Computed values

DFT-r2SCAN predicts that slip by 1/3[-1-123] on (11-22) in Ru (P63/mmc) (remark: not checked against measurements) has a unstable stacking fault energy (relaxed only along the normal) of 2467 mJ/m², a fraction of the slip at the energy's maximum (relaxed only along the normal) of 0.69 and a greatest restoring stress (relaxed only along the normal) of 26.93 GPa.
RPBE on r2SCAN geometries predicts that shear displacement of 1/2[1-10] across the (110) slip plane in TiN (Fm-3m) (ε⊥ = +3% (tension positive), energies as enthalpies at the resulting constant normal stress) (remark: not checked against measurements) has a unstable stacking fault energy (relaxed only along the normal) of 685 mJ/m².
HSE06 on r2SCAN geometries gives slip by 1/2[1-10] on (111) in BN (F-43m) (in the shuffle set, with 10×10²⁰ free holes per cm³) (remark: not checked against measurements) a unstable stacking fault energy (relaxed only along the normal) of 7486 mJ/m².
LDA on r2SCAN geometries gives slip by 1/3[1-100] on (0001) in InN (P63mc) (in the glide set, with 10×10²⁰ free electrons per cm³) (remark: not checked against measurements) a unstable stacking fault energy (relaxed only along the normal) of 1473 mJ/m² and a fault energy after the whole slip (relaxed only along the normal) of 55.8 mJ/m².